Computed values

Calculations on Ni₄As₃Bi (No. 25) with PBEsol yield a computed bandgap of 0.00 eV. Calculations on IrSi (No. 221) (under 1.5 GPa) with WC yield a computed bandgap of 0.00 eV. With HSE06, we obtain for ordered K₀.₇₅Na₀.₂₅LiS (No. 215) a computed bandgap of 3.68 eV. With HSE06@PBE, we obtain for zinc-blende CdSe (F-43m) a computed bandgap of 1.25 eV. Experiment gives it a band gap of 1.7 eV (zincblende, 300 K).